Computed values

According to PBEsol (partly with r²SCAN force constants) + T-matrix and Boltzmann transport, Al on Zn's site in zinc-blende ZnSe (space group F-43m) (charge +1, no free-carrier scattering) (remark: the same calculation in r2SCAN missed its lab check on dopants that give free carriers; the defect's scattering is probably a little low) has a phonon thermal conductivity at room temperature and a defect density of 1 × 10¹⁷ cm⁻³ of 18.2 W m⁻¹ K⁻¹, a κph (T = 300 K, n_def = 1 × 10¹⁸ cm⁻³) of 18.1 W m⁻¹ K⁻¹, a 300 K lattice thermal conductivity at a defect density of 1E19 cm-3 of 17.9 W m⁻¹ K⁻¹, a lattice heat conductivity for 1 × 10²⁰ defects per cubic centimetre at room temperature of 16.4 W m⁻¹ K⁻¹ and a phonon thermal conductivity at room temperature and a defect density of 1 × 10²¹ cm⁻³ of 11.3 W m⁻¹ K⁻¹.
At the G0W0@ωB97X-D3(BJ)//ωB97X-D3(BJ) level, gaseous TaCl2(NMe2) (name: dichloro(dimethylamido)tantalum) (remark: not checked against measurements; a ground state's spin is unsure; spin-contaminated) shows a vertical ionization energy from occupied level 1 (counted from the HOMO, degenerate levels as one) of 6.5 eV, a vertical ionization energy from occupied level 2 (counted from the HOMO, degenerate levels as one) of 9.8 eV, a vertical ionization energy from occupied level 3 (counted from the HOMO, degenerate levels as one) of 11.9 eV, a vertical ionization energy from occupied level 4 (counted from the HOMO, degenerate levels as one) of 12.0 eV, a vertical ionization energy from occupied level 5 (counted from the HOMO, degenerate levels as one) of 12.2 eV and a vertical ionization energy from occupied level 6 (counted from the HOMO, degenerate levels as one) of 12.9 eV.
According to r²SCAN+rVV10//rev-vdW-DF2, SiH2Cl2* → SiH2Cl* + Cl* on Ni/Si-terminated NiSi(111) with 1.3 iPr-amd per nm² (1.54 nm² cell, iPr-amd: N,N'-diisopropylacetamidinate) (remark: the same calculation in rev-vdW-DF2 missed its lab check on clean surfaces' barriers; the clean surface's cell may differ in width; the clean surface's value is doubtful; it binds differently on the clean surface) has a coverage-induced shift of the transition-state energy from its clean-surface value, both relative to the gas phase of 0.13 eV.
At the LAK on r²SCAN geometries level, an In atom (bonded to 5 O; 2.54 Å from the defect) at interstitial H (charge -1; as a hydroxyl; nearest metals In at 2.5 Å, In at 2.6 Å, In at 2.7 Å, Ga at 2.8 Å and Ga at 3.1 Å) in amorphous indium-gallium oxide (2:1 In:Ga) (remark: such values missed their lab check, which had only other elements; a learned potential made the glass; metals trap two of the electrons, and in HSE06 such forms are almost never as stable as charge +1; includes a lasting rearrangement of the glass) shows a quadrupole coupling constant C_Q of ¹¹⁵In of -253 MHz.
At the rev-vdW-DF2//r²SCAN+rVV10 level, the ligand transfer F* + Al(CH3)3 → CH3* + AlF(CH3)2, which hands CH3 to a top Sc atom (originally bonded to 6 F) on ScF3(100) at its sixfold site (1.62 nm² cell) (remark: not checked against measurements) shows an E_ads of the reactant prior to reaction (more negative = stronger binding) of -1.52 eV, an E_rxn, isolated reactants to isolated products of 0.53 eV, a ΔE_rxn (separated reactants → adsorbed products, before desorption) of -1.53 eV and an energy to desorb the gaseous product of 2.06 eV.
At the harmonic transition-state theory on RPBE//rev-vdW-DF2 level, the surface step HCOOH* + O* → HCOO* + OH* on an Ru(0001) slab carrying 5.9 preadsorbed O atoms per nm² (1.02 nm² cell) shows a log10 of the forward rate constant in s⁻¹ at 200 °C, per site at unit coverages of 9.9, a log10 of the forward rate constant in s⁻¹ at 300 °C, per site at unit coverages of 10.5, a log10 of the forward rate constant in s⁻¹ at 400 °C, per site at unit coverages of 10.8 and a log10(k_rev/s⁻¹) at 300 °C, per site at unit coverages of 8.9.
At the DFT (PBEsol) level, a lone Ni adatom on 3% biaxially compressed Au(111) (remark: the same calculation in r2SCAN+rVV10 missed its lab check on metal adatoms; the adatom is metastable, as it's lower once it enters or rearranges the surface) shows an E_ads (vs. isolated atom, negative = bound) of -3.474 eV.
At the RPBE//r²SCAN+rVV10 level, the removal of one surface atom as Cu(g) on initially bare Cu(100), after adsorbing 11.8 S per nm² (1.01 nm² cell) (remark: not checked against measurements; a rebuilt layer, which a real surface needn't reach; an upper bound) shows a removal energy at the easiest site found, with any ligands taken from the surface of 3.14 eV.
According to r²SCAN+rVV10//rev-vdW-DF2, HCHO* → HCO* + H* on Mo(110) precovered with 2.9 (CH3)3CN/nm² (1.75 nm² cell) (remark: the same calculation in rev-vdW-DF2 missed its lab check on clean surfaces' barriers; any barrier to entering the layer is left out) has an ETS − E(gas-phase reactant) of -2.03 eV.
According to ωB97M-V/SMD//B3LYP-D4, the second transition state (TS2) in the mechanism by which HF cleaves the Si–O bond of SiF3-OSiH3 (a cluster representing SiO2) in water (2 further explicit waters, etchant at 1 mol/L, associative path; at this point: Si-O forms and H transfer) has a Si-O WBO (bond to leaving group) of 0.55, an IAO charge on the central Si atom of 2.02 e, an IAO partial charge of the leaving oxygen atom of -0.97 e and a Si-O Wiberg bond order (forming bond) of 0.14.
At the transition-state theory on r²SCAN+rVV10 level, the reaction Ga-O + H2O → Ga-OH + H-O of one molecule with one Ga-O bond in a-InGaZnO4 (at one 1.84 Å bond picked as typical, with the attacked Ga bonded to 4 O, and the leaving O to 2 Ga and 1 Zn at angles of 115° and 122° to the bond) (remark: not checked against measurements; a learned potential made the glass; other bonds change too; the search is unsure in glasses with a metal; the attacked bond doesn't fully break; a higher saddle may lie on the way; no tunnelling or back reaction) shows a decadic logarithm of the rate in s⁻¹, normalised per bond, with the dissolved molecules in equilibrium with 1 bar of gas at 400 °C of -6.8 and a decadic logarithm of the rate in s⁻¹, normalised per bond, with the dissolved molecules in equilibrium with 1 bar of gas at 900 °C of -1.9.
At the hybrid DFT (HSE06) level, the Si-B pair (Si_Hf–B_Si) in hafnium(IV) silicate (HfSiO4) (space group I41/amd, #141) (charge -2, spin 1/2, about Cs symmetry, nucleus: O with 1 B at 1.54 Å, 1 Si at 1.75 Å and 1 Hf at 2.20 Å, 1.75 Å from the atom with the most spin, mean of 2 alike) shows a ¹⁷O hyperfine coupling (Axx + Ayy + Azz)/3 of -15.5 MHz, an anisotropic ¹⁷O hyperfine coupling constant b (A∥ = a + 2b) of -5.78 MHz, a ¹⁷O CQ of 4.81 MHz, an EFG asymmetry parameter η of 0.59, a site spin magnetisation (Voronoi-cell integration) of 0.030 electrons and a l = 0 projected spin population in the atom's PAW sphere of 0.002 electrons.
At the DFT (r2SCAN) level, the Pd–vacancy pair (Va_Nb–Pd_Nb) in columbium (Nb) (in the lowest form on its migration path) (remark: the same calculation in PBEsol missed its lab check) shows a V_rel of -11.5 Å3.
According to LC-ωPBE-D3(BJ)/SMD//B3LYP-D4, the aqueous cleavage of the Si-Ge bond of Si(OH)-Ge at a corner of a ten-atom cage cut from silicon and capped with H, as on a (111) face, with Si elsewhere (a cluster model of SiGe) by HF (3 further explicit waters, etchant at 1 mol/L, associative path) (remark: this method missed its lab check) has a G_rel of the reactant complex (RC) at 25 °C, with the infinitely separated reactants set to zero of 17.0 kJ mol⁻¹, a Gibbs energy change at 25 °C on going from the separated reactants to transition state 1 (Si-F formation accompanied by 2 H transfers) of 64.3 kJ mol⁻¹, a G(first intermediate, adduct) − G(separated reactants) at 25 °C of 63.3 kJ mol⁻¹, a Gibbs free energy of the second intermediate (bond cleaved, new group on the central atom) relative to the separated reactants at 25 °C of 76.1 kJ mol⁻¹ and a Gibbs free energy of the product complex relative to the separated reactants at 25 °C of -43.8 kJ mol⁻¹.
At the PBE0-D3(BJ)//ωB97X-D3(BJ) level, gaseous Ti(OMe)4(NHMe2) (name: (dimethylamine)tetramethoxotitanium) (remark: not checked against measurements; DFT may falsely share the charge between the ion's pieces) shows an adiabatic ionization energy (cation is a weakly bound complex of fragments) of 7.27 eV.
At the HISS level, an O vacancy close to the interface of polar 4H-SiC surfaces with nitrided SiO2 (2.1 Å into the amorphous SiO2 from interface 1, the Si face, (0001), of 4H-SiC against nitrided SiO2, total charge +1, reaction: Si-H-Si → Si-Si + H on a nearby anion) (remark: one path at one site in one model; not checked against measurements) shows a ΔE‡ (forward) of 2.89 eV, a backward barrier of 1.38 eV and an energy change of the reaction (products minus reactants) of 1.51 eV.
According to optB88-vdW//rev-vdW-DF2, the reaction SiH2I2* → SiHI2* + H* on Si-terminated MnP-type RhSi(011) (axes b < a < c) precovered with 10.1 F per nm² (1.58 nm² cell) (remark: the same calculation in rev-vdW-DF2 missed its lab check on clean surfaces' barriers; the layer has a lower arrangement that the search missed; the barrier may be too high, as the path starts above the reactants' lowest state; the surface itself rearranges; counts from the reactant's rearranged layer; the top may be too high, as its layer is in a higher form than the reactant's; may include a further rebuilding of the surface) has an ETS − E(gas-phase reactant) of 0.64 eV.
According to HSE06 ΔSCF on r²SCAN+rVV10 geometries, a surface Ga atom (bonded to 3 N, and to O of the adsorbate; level with the adsorbate-free surface's top heavy atom) beside intact adsorbed CoCp(CO)2 on bare GaN(10-10) (coverage 1.01 per nm²) (remark: its lab check passed, but had no case like this; its calibration, in a metal, may not carry over) has a Ga 2p3/2 BE (vs. E_vac of the adsorbate-free surface, one-point calibration to experiment) of 1122.07 eV.
According to r²SCAN+rVV10, the band of the bend of OH bonded to Ge (4 modes per cell) on Ge(100)-(2×1), with one OH and one H on each dimer, and every OH on the same side of the row (1.3 nm² cell) (remark: not checked against measurements) has an infrared intensity per cell for polarization perpendicular to the surface of 140 km/mol.
At the ωB97X-D3(BJ) level, the encounter complex for gas-phase formation of Ru(N(CH3)2)Cl(CO)3 and SiH3Cl from RuCl2(CO)3 and SiH3N(CH3)2 by ligand exchange (singlet) shows a relative entropy at 298 K and 1 bar (vs. separated reactants) of -214.5 J/(mol K) and a Hirshfeld charge of the first reactant fragment of -0.11 e.
At the r²SCAN ΔSCF on r²SCAN+rVV10 geometries level, a C atom (bonded to 3 H and C; one of 3 alike) of intact adsorbed NEt3 on hydroxylated monoclinic ZrO2(-111) surface (4.5 bridging OH/nm²) (coverage 0.75 per nm²) (remark: not checked against measurements) shows a core-level C 1s binding-energy shift (relative to C bonded to 3 H and C in gaseous NEt3) of -0.36 eV, an initial-state part of the C 1s shift (relative to C bonded to 3 H and C in gaseous NEt3) of 0.62 eV and a final-state (screening) part of the C 1s shift (relative to C bonded to 3 H and C in gaseous NEt3) of -0.98 eV.
At the PW6B95-D3(BJ)//ωB97X-D3(BJ) level, the reactant complex of the gas-phase abstraction Rh(MeCp)(chd) + OH → Rh(cyclo[CH2CHCHCHCHCH])(MeCp) + H2O (doublet; chd: 1,3-cyclohexadiene) (remark: not checked against measurements) shows a relative enthalpy ΔH at 298 K (isolated reactants taken as zero) of -128.5 kJ mol⁻¹.
At the r²SCAN+rVV10 level, the reaction OH(surface) + 1/2 F2(g) → F(surface) + 1/2 O2(g) + 1/2 H2(g) on surface obtained from hydroxylated MgO(111) (13.1 bridging OH per nm²) by 13.1 OH-to-F substitutions per nm² (0.92 nm² cell) (remark: not checked against measurements) shows a cumulative average reaction energy up to this coverage, starting from zero of -1.01 eV.
At the optB88-vdW//rev-vdW-DF2 level, the reaction Ru(tmm)(CO)3* → Ru(CH2C(CH)CH2)(CO)3* + H* on Al-terminated RuAl(100) precovered with 16.1 H per nm² (1.61 nm² cell, tmm: trimethylenemethane) (remark: the same calculation in rev-vdW-DF2 missed its lab check on clean surfaces' barriers) shows an activation barrier relative to the adsorbed reactant of 1.18 eV and a coverage-induced shift of the transition-state energy from its clean-surface value, both relative to the gas phase of -0.62 eV.
According to ωB97M-V//ωB97X-D3(BJ), the gas-phase protolysis TaFI4 + HF → TaF2I3 + HI has a transmission coefficient κ (Eckart tunneling, highest TS, 100 °C) of 1.3, a transmission coefficient κ (Eckart tunneling, highest TS, 200 °C) of 1.2, a transmission coefficient κ (Eckart tunneling, highest TS, 300 °C) of 1.1 and a transmission coefficient κ (Eckart tunneling, highest TS, 400 °C) of 1.1.
According to DD-r²SCAN, F on O's site next to La on Hf's site in HfZrO4 (space group Pc) (an ordered alloy, in its lowest form at each charge) (remark: not checked against measurements) has a lowest principal value of the elastic dipole tensor for q = -2, EF = E_VBM (positive = expansive) of 16.5 eV, a middle eigenvalue of the elastic dipole tensor, charge state -2, EF at the valence band maximum (positive for lattice expansion) of 24.9 eV and a largest principal value of the elastic dipole tensor in charge state -2 with the Fermi level at the VBM (positive for lattice expansion) of 36.8 eV.
At the DFT (PBEsol) level, the band of the rock of CH3 bonded to Si (the 3rd highest in wavenumber of 4 such; one mode per cell) at the reacting site after the step O-H* + SiMe3Cl → O-SiMe2Cl* + CH4 on α-cristobalite SiO2(101) with 4.9 single silanols per nm² (1.6 nm² cell) (remark: not checked against measurements; the product may have lower forms) shows an infrared intensity per cell for polarization perpendicular to the surface of 0.2 km/mol.
At the r²SCAN+rVV10 level, the RP-type layered perovskite Ca5Zr4O13 (stress-free, space group Cmc21, the ideal Ruddlesden-Popper cell's axes a ≤ b) (remark: not checked against measurements) shows an average a-axis polar displacement of zirconium atoms of 0.022 Å, a mean polar displacement Δ_Zr along b of 0.022 Å, a mean Zr polar displacement along the c axis of 0.000 Å and a P_ionic from formal oxidation states of 8.4 μC/cm2.
According to HSE06 ΔSCF on r²SCAN geometries, an In atom (neighbours O at 2.09, 2.12, 2.21, 2.33 and 2.45 Å; H at 1.85 Å; nearest metal Zn at 3.10 Å; 1.85 Å from the defect) at interstitial H (charge -1; as H on metal; nearest metals In at 1.9 Å, In at 1.9 Å, Zn at 2.3 Å, In at 2.7 Å and Ga at 3.3 Å) in amorphous mixed oxide of indium, gallium and zinc in the atomic proportions 3:2:1 (remark: not checked against measurements; a learned potential made the glass; usually not the lowest form at this charge; without the cell's charged background, about 0.2 eV higher per unit of positive charge) has an In 3d binding energy relative to the average for indium in the defect-free film of 0.33 eV.
At the rev-vdW-DF2 level, the activated complex for oxygen diffusion into the (210) face of TiSi terminated by silicon and titanium (axes b < c < a, the most weakly bound atom of an adsorbed layer of 10.3 O atoms/nm² (10 per cell), with the others left on the surface, between its most stable site up to 2.15 Å deep and that 2.15 to 4.3 Å deep) shows a h_O above the clean-surface top atomic plane of -2.84 Å, a distance between O and the closest Si atom of 1.66 Å, a distance between O and the closest Ti atom of 1.94 Å, a distance from O to its nearest O neighbor in the adlayer of 2.53 Å and an atoms-in-molecules (AIM) charge of oxygen of -1.50 e.
At the r²SCAN+rVV10 level, initially bare NbN(100), after adsorbing 20.6 H per nm² (0.78 nm² cell) (remark: a rebuilt layer, which a real surface needn't reach) shows a mean net atomic charge (Bader) before modification, surface Nb that gains 1 added H neighbors of 1.72 e, a Q_Bader (mean, after modification) of surface Nb bonded to 1 added H of 1.65 e, a starting mean length of the surviving Nb–N back bonds at surface Nb to which 1 added H will be bonded of 2.206 Å and a mean bond distance from surface Nb carrying 1 added H to its back-bonded N neighbors, intact bonds, after modification of 2.225 Å.
According to r²SCAN on HSE06 geometries, the Sn-Nb pair (Sn_Hf–Nb_Hf) in monoclinic hafnium dioxide (space group P21/c, #14) (charge -2, spin 1/2, about C1 symmetry, nucleus: O with 1 Nb at 2.04 Å and 2 Hf at 2.07 to 2.13 Å, 2.04 Å from the atom with the most spin) has a ¹⁷O CQ of 1.65 MHz and a site spin magnetisation (Voronoi-cell integration) of 0.036 electrons.